DFT results

Formula, Symmetry, Case, Method, Calculated bandgap energy [eV]
Ti4SiGe3, Cm, -, DFT-r2SCAN, 0.00
WSn2S2Se4, P3m1, -, r²SCAN+rVV10, 0.00
Zr5TaSi4, P4/m, -, DFT-HSE06, 0.00
BeHg2STe2, P3m1, -, r²SCAN0, 1.23
AsPTe3, Cm, -, CAM-B3LYP, 2.88
SrRu2Si2, I4/mmm, -, r²SCAN+D3(BJ), 0.00
ZnBiTe, Pmn21, on the lattice of NiBiTe, DFT (LDA), 0.00
Mg2GaBiO6, R3, -4.5% (10-10) biaxial strain, DFT-HSE06, 3.06
Ni6Ge2Si, P-62m, -, HISS, 0.00
Al3As2Sb, I-4m2, "+2.25% biaxial strain in (110), no Poisson relaxation", DD-PBE0, 1.39
Cu3TaS2Te2, Cmm2, at 2 GPa, HSE12s, 1.79
Fe4Al3, I4/mmm, +1.5% uniaxial deformation along [001], DFT-PBEsol, 0.00